Task: estimate the r²SCAN result for Ir3LaO6 (C2/m, No. 12).
Answer: density 9.83 g/cm³, energy above competing phases 182 meV/atom and cohesive energy 5.63 eV/atom

Q: What does r²SCAN give for a (21-30)-oriented surface of AuMnS2 (P63/mmc, No. 194)?
A: The work function is 5.31 eV.

Q: What does r2SCAN+rVV10 give for Mn6Ti8O25 (Pm-3m)?
A: The volume is 12.7 Å³/atom.

Task: estimate the HSE result for ordered Mg0.5Cd0.5S (Pna21, No. 33).
Answer: calculated band gap 3.38 eV